Simulation summary

Formula; Space group; Case; Method; Remark; Result
Mo(110)-(2×1)-O (θ = 1/2, 3-fold hollow sites); -; "F atom (in C2F3O2; bonded to C; one of 3 alike) of reacted CF3COOH (split into C2F3O2 (on Mo) and H (on Mo)), surface coverage 0.89 nm⁻²"; r²SCAN ΔSCF on r²SCAN+rVV10 geometries; "not checked against measurements; other products may be lower"; "F 1s BE shift (after adding the work function of the surface without adsorbates, reference: F attached to C in CF3COOH vapor) -1.42 eV; initial-state part of BE(F 1s) + Φ(adsorbate-free surface) − BE(1s of C-bonded F in CF3COOH gas) -0.03 eV; final-state effect on the F 1s core-electron binding energy shift from F bonded to C in gaseous CF3COOH, with energy scales aligned by adding the adsorbate-free surface's work function -1.39 eV"
diamond-cubic germanium; -; (P_Ge + F_i) complex, at the measured lattice, charge 0, atom: F with 4 Ge at 2.06 to 2.52 Å, part of the defect; r²SCAN ΔSCF; "such values missed their lab check, which had only other elements; one k-point can split like atoms by about 0.3 eV"; "F 1s core-level binding energy shift relative to interstitial F in charge state -1 0.82 eV; F 1s BE shift due to initial-state effects, relative to the F_i defect at q = -1 0.73 eV; core-hole screening contribution to the F 1s binding-energy shift with respect to the fluorine interstitial with charge -1 0.09 eV"
bare monoclinic HfO2(-111); -; "F atom (in F5Mo; bonded to Mo, and to 2 Hf of the surface) of the adsorbed product of the step MoF6 → MoF5* + F*, coverage 0.76 per nm²"; HSE06 ΔSCF on r²SCAN+rVV10 geometries; "not checked against measurements; the product may have lower forms"; F 1s binding energy shift relative to F bonded to Mo in gas-phase MoF6 -3.06 eV
pristine Ir(111); -; "F atom (bonded to S; F-S 1.67 Å; one of 2 alike) of intact adsorbed SF4, surface coverage 0.98 nm⁻²"; RPBE ΔSCF on r²SCAN+rVV10 geometries; "not checked against measurements; at best metastable, as a reacted form is lower"; ΔE_B(F 1s) vs. SF4(g) (F bound to S, 1.66 Å from its heavy neighbor) after adding the work function Φ of the adsorbate-free surface -2.63 eV
bare amorphous InGaZnO4; -; "F atom (bonded to W; one of 4 alike) of intact adsorbed WF6, coverage 0.86 per nm²"; r²SCAN ΔSCF on r²SCAN+rVV10 geometries; "not checked against measurements; one small patch, and a learned potential made the glass; partly dissociated, with a bond stretched by over 18%; a bond of the surface opens; less sure, as electrons probably drifted into a level that the hole pulls down"; "F 1s binding energy shift relative to F bonded to W in gas-phase WF6 -1.97 eV; final-state component ΔE_final of the F 1s shift from F bonded to W in WF6 gas -1.23 eV"
alpha-quartz SiO2; P3221; As on Si's site next to F on O's site, charge 0, atom: F with 1 Si at 1.58 Å, part of the defect; r²SCAN ΔSCF; such values missed their lab check, which had only other elements; "F 1s core-level binding energy shift relative to substitutional F on the O site in charge state +1 -4.22 eV; initial-state contribution to the F 1s core-level shift relative to substitutional F on the O site in charge state +1 -4.42 eV; final-state component of the F 1s CLS (vs. F_O with q = +1) 0.20 eV"
bare Si(100), with buckled dimers (p(2×2)); -; "F atom (in BF2; bonded to B; one of 2 alike) of reacted BF3 (split into BF2 (on Si) and F (on Si)), coverage 0.85 per nm²"; PBEsol ΔSCF on r²SCAN+rVV10 geometries; "not checked against measurements; other products may be lower"; F 1s binding energy shift relative to F bonded to B in gas-phase BF3 -2.95 eV
bare Cu(111); -; "F atom (bonded to 3 Cu of the surface; one of 3 alike) of reacted BrF3 (split into Br (on Cu) and 3 × F (on Cu)), coverage 1.14 per nm²"; PBEsol ΔSCF on r²SCAN+rVV10 geometries; "not checked against measurements; other products may be lower"; F 1s CLS w.r.t. site-averaged Br-bound F in BrF3(g) (adsorbate-free surface WF added) -4.55 eV
β-Si3N4(0001) with 6.0 NH2 and 6.0 NH per nm²; -; "F atom (no bond to the surface; accepting 3 H bonds from N) of reacted ClF3 (split into ClF2 (with no bond to the surface) and F (on N)), coverage 0.67 per nm²"; HSE06 ΔSCF on r²SCAN+rVV10 geometries; "not checked against measurements; other products may be lower"; F 1s binding energy shift relative to the average over inequivalent F atoms bonded to Cl in gas-phase ClF3 -5.77 eV
corundum (alumina); -; (F_O + H_i) complex, charge -2, atom: F with 2 Al at 1.71 to 1.83 Å and 1 O at 2.22 Å, part of the defect; HSE06 ΔSCF on r²SCAN geometries; such values missed their lab check, which had only other elements; F 1s core-level binding energy shift relative to substitutional F on the O site in charge state +1 -3.51 eV
pristine NiAl (110) facet; -; "F atom (bonded to Ta; one of 3 alike) of intact adsorbed TaF5, surface coverage 1.08 nm⁻²"; RPBE ΔSCF on r²SCAN+rVV10 geometries; not checked against measurements; ΔE_B(F 1s) vs. TaF5(g) (F bound to Ta, 1.88 Å from its heavy neighbor) after adding the work function Φ of the adsorbate-free surface -2.85 eV
pristine Ru(0001); -; "F atom (bonded to 3 Ru of the surface; one of 2 alike) of reacted F2 (split into 2 × F (on Ru)), surface coverage 0.99 nm⁻²"; RPBE ΔSCF on r²SCAN+rVV10 geometries; "not checked against measurements; other products may be lower"; F 1s core-level shift vs. F-bonded F in gaseous F2 (adsorbate-free surface work function added to the binding energy) -8.62 eV
distorted cubic TaN(100) without adsorbates; -; "F atom (bonded to Ta of the surface; one of 2 alike) of reacted CF4 (split into CF2 (on Ta) and 2 × F (on Ta)), surface coverage 0.65 nm⁻²"; PBEsol ΔSCF on r²SCAN+rVV10 geometries; "not checked against measurements; the thin slab distorts; the surface is metastable, as it has a lower form; the slab is probably too thin, so it may be 0.4 eV off; other products may be lower"; F 1s BE shift (after adding the work function of the surface without adsorbates, reference: F attached to C in CF4 vapor) -7.57 eV
pristine Rh(111); -; "F atom (in F5Mo; bonded to Mo, and to Rh of the surface; F-Mo 1.94 Å, F-surface Rh 2.27 Å; one of 2 alike) of the adsorbed product of the step MoF6 → MoF5* + F*, surface coverage 1.01 nm⁻²"; PBEsol ΔSCF on r²SCAN+rVV10 geometries; "not checked against measurements; the product may have lower forms"; F 1s BE shift (after adding the work function of the surface without adsorbates, reference: F attached to Mo in MoF6 vapor) -3.96 eV
bare RuAl(110); -; F atom (bonded to Al of the surface) of reacted XeF2 (split into Xe (on Ru), F (on Al) and F (on Al and Ru)), coverage 1.00 per nm²; RPBE ΔSCF on r²SCAN+rVV10 geometries; "not checked against measurements; other products may be lower"; F 1s BE shift (after adding the work function of the surface without adsorbates, reference: F attached to Xe in XeF2 vapor) -2.66 eV
4H-silicon carbide; -; (F_C + P_C) complex, 4H polytype, charge +2, on the C site with 4 Si at 1.89 Å, atom: F with 2 Si at 1.80 to 1.82 Å, part of the defect; HSE06 ΔSCF on r²SCAN geometries; such values missed their lab check, which had only other elements; F 1s core-level binding energy shift relative to substitutional F on the C site in charge state +1 0.42 eV